First-principles data

We ran DFT (r2SCAN) on Pb₆S₂SeTe₃ (C2/m, No. 12) (biaxially strained by -0.75% in the (001) plane) and found that its longest distance from Pb to its first shell of neighbours is 3.251 Å and its strain normal to the (001) plane is 0.775 %. When SnGe5Pb2 (Pmm2) (-1.5% uniaxial strain along [001]) is calculated with DFT (r2SCAN), the longest distance from Pb to its first shell of neighbours is 2.852 Å and the mean transverse strain is 0.495 %. When Sn2Pb3Si3 (Amm2) (+0.75% biaxial strain in the (001) plane) is calculated with DFT (r2SCAN), the longest distance from Pb to its first shell of neighbours is 2.905 Å and the strain normal to the (001) plane is -0.737 %. We ran r²SCAN+rVV10 on PbFe4As10O22 (P-1) (-1% biaxial strain in the (001) plane) (remark: not the ground state) and found that its longest distance from Pb to its first shell of neighbours is 2.919 Å.